Computed values

1. Ge vacancy near the interface of SiO2 on relaxed Si0.75Ge0.25(001), distance into Si0.75Ge0.25 from interface 1: 7.9 Å, first coordination shell of 1 Ge and 3 Si: hybrid DFT (HSE06) (remark: one site in one model; this method missed its lab check) ε_vert(0→-1) − E_VBM(Si0.75Ge0.25) 0.69 eV, reorganization energy in the final charge state, q = 0 → -1 0.31 eV, ε_vert(-1→0) − E_VBM(Si0.75Ge0.25) 0.15 eV, reorganization energy in the final charge state, q = -1 → 0 0.24 eV, offset ΔQ of the potential energy minima in the configuration coordinate diagram, 0/-1 6.7 amu^½ Å
2. unsaturated Si bond (backing atoms Ge, Ge, O) in the vicinity of the boundary between HfO2/SiO2 and Si0.75Ge0.25(001) constrained to the Si in-plane lattice parameter, 0.4 Å into Si0.75Ge0.25 from interface 4, the lower-side (001) Si0.75Ge0.25–SiO2 interface: hybrid DFT (HSE06) (remark: one site in one model; this method failed its lab check on Si and SiC) ε_vert(0→-1) − E_VBM(Si0.75Ge0.25) 1.23 eV, reorganization energy in the final charge state, q = 0 → -1 0.54 eV, ε_vert(-1→0) − E_VBM(Si0.75Ge0.25) 0.13 eV, reorganization energy in the final charge state, q = -1 → 0 0.56 eV, offset ΔQ of the potential energy minima in the configuration coordinate diagram, 0/-1 3.9 amu^½ Å
3. interstitial H near the Si0.75Ge0.25/Si(001) interface, with the Si0.75Ge0.25 pseudomorphic, d = 6.8 Å into Si from interface 1, 2-fold Si coordination for q = +1, 1-fold for q = -1: hybrid DFT (HSE06) (remark: one site in one model; a metastable level; this method missed its lab check; includes rebonding) ε_vert(0→+1) − E_VBM(Si0.75Ge0.25) 0.62 eV, reorganization energy in the final charge state, q = 0 → +1 0.04 eV, offset ΔQ of the potential energy minima in the configuration coordinate diagram, +1/0 5.4 amu^½ Å